Computed values

* In<sub>2</sub>AlN<sub>3</sub> [#44], species: N2: r2SCAN+rVV10 N<sub>2</sub> release energy 0.60 eV per molecule, mass loss as N<sub>2</sub> in the first decomposition step 9.4 %
* cerium nitride [#225], species: N2: r²SCAN N<sub>2</sub> release energy 6.80 eV per molecule, mass loss as N<sub>2</sub> in the first decomposition step 9.1 %